Calculated properties

Q: What does DFT (r2SCAN) give for CuCsF5 in Immm?
A: The minimum Cu–F interatomic distance is 1.76 angstrom and the minimum Cs–F interatomic distance is 3.18 angstrom.

Q: What does DFT (r2SCAN) give for Cu6TeSe2 in C2/c?
A: The minimum Cu–Se interatomic distance is 2.37 angstrom and the minimum Cu–Te interatomic distance is 2.52 angstrom.